First-principles data

According to r²SCAN, the Sr–Ta complex (Sr_Zr–Ta_Zr) in m-ZrO2 has a ΔE relative to the closest pair (lowest found, q = -1, d = 4.56 Å) of 0.26 eV.
At the r²SCAN level, the W–vacancy complex (W_Hf–Va_Hf) in monoclinic HfO2 (P2_1/c, monoclinic) (remark: W_Hf–v_Hf can rearrange into a lower defect) shows a ΔE relative to the closest pair (lowest found, q = -2, d = 4.54 Å) of 1.13 eV.
At the r²SCAN level, the Ge–Hf complex (Ge_Al–Hf_Al) in wurtzite AlN shows a ΔE relative to the closest pair (lowest found, q = +2, d = 4.37 Å) of -0.21 eV.
According to r²SCAN, Si on Ga's site next to Sn on Ga's site in wurtzite GaN (P63mc) has a ΔE relative to the closest pair (lowest found, q = +2, d = 4.5 Å) of -0.11 eV.
According to r²SCAN, a pair made of Al incorporated on the Si sublattice and vanadium incorporated on the Si sublattice in 4H-SiC has a ΔE relative to the closest pair (lowest found, q = 0, d = 4.36 Å) of 0.25 eV.
According to r²SCAN, F on O's site next to a vacancy of In in bixbyite In2O3 (Ia-3) has a ΔE relative to the closest pair (lowest found, q = -2, d = 4.78 Å) of 0.72 eV and a ΔE relative to the closest pair (lowest found, q = -2, d = 4.98 Å) of 0.81 eV.
According to r²SCAN, the F–Sn complex (F_O–Sn_Ga) in β-Ga2O3 (C2/m, monoclinic) has a ΔE relative to the closest pair (lowest found, q = +2, d = 3.53 Å) of -0.38 eV, a ΔE relative to the closest pair (lowest found, q = +2, d = 3.65 Å) of -0.46 eV and a ΔE relative to the closest pair (lowest found, q = +2, d = 4.4 Å) of -0.45 eV.
At the r²SCAN level, the N–Si complex (N_P–Si_In) in cubic InP (F-43m, cubic) shows a ΔE relative to the closest pair (lowest found, q = +1, d = 4.9 Å) of -0.09 eV.
According to r²SCAN, the Ti–vacancy complex (Ti_Mo–Va_S) in molybdenite (MoS2) (P6_3/mmc, hexagonal) has a ΔE relative to the closest pair (lowest found, q = -2, d = 3.98 Å) of 0.11 eV, a ΔE relative to the closest pair (lowest found, q = -2, d = 4.61 Å) of 0.22 eV and a ΔE relative to the closest pair (lowest found, q = -2, d = 5.08 Å) of 0.18 eV.
According to r²SCAN, the Bi–Zn complex (Bi_Si–Zn_Si) in diamond cubic Si has a ΔE relative to the closest pair (lowest found, q = -1, d = 3.85 Å) of 0.63 eV, a ΔE relative to the closest pair (lowest found, q = -1, d = 4.52 Å) of 0.69 eV and a ΔE relative to the closest pair (lowest found, q = -1, d = 5.45 Å) of 0.80 eV.
According to r²SCAN, the Na–Na complex (Na_Mg–Na_Mg) in Mg1 O1 (Fm-3m, cubic) has a ΔE relative to the closest pair (lowest found, q = -2, d = 4.21 Å) of 0.13 eV.
According to r²SCAN, the As–Ga complex (As_Ge–Ga_Ge) in rutile GeO2 (P4_2/mnm, tetragonal) has a ΔE relative to the closest pair (lowest found, q = 0, d = 4.41 Å) of 0.24 eV.